monoclinic intermetallic Co2In3 [No. 12] by r²SCAN => bulk modulus 86 GPa
monoclinic Au2P2Rb2S6 [No. 12] by r2SCAN+rVV10 => energy above hull 0.0 meV/atom, cohesive energy 3.61 eV/atom, density 4.55 g/cm³, formation energy with spin-orbit coupling -0.700 eV/atom
Rh3Zn2Ga [P4/mmm] by r²SCAN => mean Bader charge (Rh) -0.54 e, mean Bader charge (Zn) 0.47 e, mean Bader charge (Ga) 0.69 e
orthorhombic intermetallic LaPd6In6 [No. 71] by r²SCAN => plasma frequency 3.37 eV, rms Fermi velocity 3.69 ×10⁵ m/s, resistivity times mean free path 18.5 ×10⁻¹⁶ Ω m², lowest plasma frequency 2.76 eV, highest plasma frequency 4.23 eV, resistivity times mean free path along best axis 13.9 ×10⁻¹⁶ Ω m²
rhombohedral CrFe5O24P6 [No. 146] by r2SCAN+U shifted to the HSE06 gap => theoretical onset above band gap 0.01 eV, onset of direct absorption at 10 per μm 2.52 eV, direct absorption at 589 nm 0.00 per μm, efficiency of an ideal solar cell 0.5 μm thick by direct absorption 6.3 %
AgBiP2S6 [P-1] by r2SCAN+rVV10 shifted to the HSE06 gap => refractive index at long wavelengths 2.77, electronic permittivity 7.68, refractive index at 589 nm 3.04, birefringence at long wavelengths 0.155, birefringence at 589 nm 0.198, onset of direct absorption at 1 per μm 2.54 eV
tetragonal intermetallic YRhIn4Ga [No. 123] by r²SCAN => unscreened plasma energy of free electrons 5.06 eV, least unscreened plasma energy over polarisations 4.26 eV, lowest plasmon 12.66 eV, plasmonic quality −ε1/ε2 at 633 nm 0.17, sunlight absorbed by an opaque piece 37 %, daylight through a 10 nm film 18 %
monoclinic intermetallic Fe3Ni7Pd2 [No. 12] by r²SCAN => magnetisation 1.21 T, spin polarisation at Fermi level -68 %
monoclinic barium rhodium gold antimonide (Ba8RhAu2Sb) [No. 10] by r²SCAN => mean Bader charge (Ba) 0.94 e, mean Bader charge (Rh) -2.01 e, mean Bader charge (Au) -1.78 e, mean Bader charge (Sb) -1.96 e
hexagonal barium zinc germanide (Ba2ZnGe3) [No. 194] by r²SCAN (remark: metallic, and in good metals electrons carry most of the heat) => bulk over shear modulus 1.53, longitudinal sound speed 3.97 km/s, transverse sound speed 2.35 km/s, mean sound speed 2.60 km/s, Debye temperature 256 K, minimum lattice thermal conductivity 0.53 W/(m K)
rhombohedral barium palladium tin phosphide (Ba2Pd6SnP) [No. 166] by r²SCAN => volume 22 Å³ per atom
orthorhombic intermetallic ZrBe [No. 63] by r²SCAN (remark: metallic, and in good metals electrons carry most of the heat) => bulk over shear modulus 1.79, longitudinal sound speed 6.08 km/s, transverse sound speed 3.44 km/s, mean sound speed 3.82 km/s, Debye temperature 450 K, minimum lattice thermal conductivity 1.1 W/(m K)
Y6Ga2S3 [C2/m] by r²SCAN => width of hyperbolic range 0.00 eV, mean interband ε2 from 800 to 2500 nm 23
hexagonal As2Ba3Sb4Sr3 [No. 189] by r2SCAN+rVV10 => theoretical least direct gap 0.76 eV, theoretical band gap with spin-orbit coupling 0.10 eV
monoclinic silver copper aluminum fluoride (Ag2CuAlF6) [No. 12] by r²SCAN => nearest neighbours (Al–F) 1.79 Å, nearest neighbours (Cu–F) 1.82 Å, nearest neighbours (Ag–F) 2.28 Å
monoclinic AgC12N2H8Cl [No. 5] by r2SCAN+rVV10 => electrons per atom (filled shells, H 1s) 0.6, band centre from the valence band top (filled shells, H 1s) -6.77 eV, electrons per atom (filled shells, Cl 3p) 5.7, band centre from the valence band top (filled shells, Cl 3p) -2.68 eV
monoclinic AgGeSnTe3 [No. 11] by r2SCAN+rVV10 => mean Bader basin volume (Ag) 20.2 Å³, mean Bader basin volume (Sn) 25.1 Å³, mean Bader basin volume (Ge) 20.0 Å³, mean Bader basin volume (Te) 34.2 Å³
TlCaP3O9 [P-6c2] by HSE06 => theoretical band gap 5.7 eV
hexagonal intermetallic TmPt2Sn [No. 194] by r²SCAN => plasma frequency 4.80 eV, rms Fermi velocity 6.42 ×10⁵ m/s, resistivity times mean free path 14.7 ×10⁻¹⁶ Ω m², lowest plasma frequency 3.22 eV, highest plasma frequency 5.42 eV, resistivity times mean free path along best axis 12.1 ×10⁻¹⁶ Ω m²
Cs3KCu2F9 [P-3m1] by r²SCAN => nearest neighbours (Cu–F) 1.91 Å, nearest neighbours (K–F) 2.55 Å, nearest neighbours (Cs–F) 2.99 Å
spinel MnO4Rh2 by r2SCAN+U => bulk modulus 189 GPa
monoclinic potassium copper plutonium bromide (KCuPuBr6) [No. 15] by r2SCAN+U+rVV10 => band centre from the Fermi level (filled shells, Pu 5f) -1.79 eV, electrons per atom (filled shells, Br 4p) 5.4, band centre from the Fermi level (filled shells, Br 4p) -2.59 eV
monoclinic GdNaO12P4 [No. 14] by r²SCAN => nearest neighbours (P–O) 1.48 Å, nearest neighbours (Gd–O) 2.34 Å, nearest neighbours (Na–O) 2.36 Å
trigonal indium zirconium fluoride (In2ZrF6) [No. 164] by r2SCAN+rVV10 shifted to the HSE06 gap => refractive index at 589 nm (across c) 2.48, refractive index at 589 nm (along c) 1.71